First-principles data

compound; symmetry; case; method; remark; result
rhombohedral Ge₂Si₂C; R3m, #160; -1.2% (0001) biaxial strain; DFT (PBEsol); without LO-TO splitting; highest optical phonon frequency at Γ 750 cm-1
rhombohedral InScO₂; R3̄m, #166; -; DFT (PBEsol); -; lowest zone-center optical phonon frequency (negative if imaginary) 97.11 cm-1
tetragonal Ga₂CS; I4̄2d, #122; -3.6% (100) biaxial strain; DFT (r2SCAN); -; "energy difference ΔE with respect to the unstrained lattice 26.66 meV per atom; mean in-plane stress σ∥ (positive = tensile) -7.885 GPa"
rhombohedral CsZnSb; R3m, #160; -; DFT (PBEsol); -; B0 24 GPa
monoclinic Y₂Fe₂CSi₂; C2/m, #12; at 6 gigapascals; DFT (PBEsol); -; electronic density of states near the Fermi level (within about 0.2 eV) 0.456 states/eV per atom
Cs4OBrI; I4mm; -; DFT (r2SCAN); without LO-TO splitting; highest optical phonon frequency at Γ 206 cm-1
orthorhombic Sr₂TaNO₃; Cmcm, #63; -3.6% equibiaxial strain in (010), other strain components zero; DFT (r2SCAN); doubtful; ε(0) 40.9
Hg3HfTi2N6; C2/m; -; PET-OMat-S (machine-learned potential); -; lowest zone-center optical phonon frequency (negative if imaginary) 10.88 cm-1
orthorhombic Ta₂ZrGe₆; C222, #21; -; SevenNet-l3i5 (machine-learned potential); -; B0 126 GPa
hexagonal Sb₂Te; P3̄m1, #164; -; TM; -; electronic density of states near the Fermi level (within about 0.2 eV) 0.073 states/eV per atom
Cs6Au4BrCl; I4/mmm; -; LDA (VWN); -; calculated band gap 1.61 eV
CsLi2F3; Immm; on the lattice of RbLi2F3; DFT (r2SCAN); without LO-TO splitting; highest optical phonon frequency at Γ 467 cm-1
tetragonal VMnGa; I4mm, #107; +0.75% [001] uniaxial strain; hybrid DFT (HSE06); -; calculated band gap 0.00 eV
tetragonal V₃W₅; P4/mmm, #123; -; DFT (PBEsol); -; B0 277 GPa
tetragonal BeZnSi₂Bi₄; I4̄, #82; -; DFT (PBEsol); without LO-TO splitting; highest optical phonon frequency at Γ 433 cm-1
orthorhombic ScInN₂; Pmm2, #25; -; DFT (r2SCAN); -; calculated band gap 1.81 eV
Zr3NiN; Cmcm; -; hybrid DFT (HSE06); -; electronic density of states near the Fermi level (within about 0.2 eV) 0.368 states/eV per atom
tetragonal strontium digermanide (SrGe₂); I4₁/amd, #141; -; vdW-DF2; -; lowest zone-center optical phonon frequency (negative if imaginary) -39.49 cm-1
trigonal Mg₂STe; P3m1, #156; -; DFT (r2SCAN); -; "unit-cell edge length a 4.286 Å; unit-cell parameter c 6.974 Å; calculated density 3.117 g/cm³; mean distance to the closest neighbouring atom 2.537 Å; minimum first-shell distance around Mg 2.441 Å; maximum distance from Mg to its first-shell neighbors 2.802 Å"
orthorhombic Ta₂HfW₃; Cmmm, #65; -; HISS+SOC; -; calculated band gap 0.00 eV
orthorhombic Ba₄InGa₅Si₂; Imm2, #44; -; DFT (r2SCAN); -; avg. distance from In to its 3 NNs 2.623 Å
rhombohedral Ga₂TeSe; R3m, #160; +1.5% (0001) biaxial strain; DFT (LDA); -; "energy difference ΔE with respect to the unstrained lattice 3.358 meV per atom; mean in-plane stress σ∥ (positive = tensile) 1.389 GPa"
monoclinic Mo₂W₂Se₃S₅; Cm, #8; -; DFT (LDA); -; volume 18.0 Å³/atom
tetragonal In₅PSb₄; I4̄, #82; -; DFT (r2SCAN); -; "calculated density 5.486 g/cm³; mean distance to the closest neighbouring atom 2.705 Å; unit-cell edge length a 10.14 Å; unit-cell parameter c 6.423 Å; mean distance d_avg of the 4 nearest atoms from the P site 2.587 Å"